DFT results

We ran r2SCAN+rVV10 on Sr3BSbN2 in No. 19 and found that its volume per atom is 23.6 Å3/atom.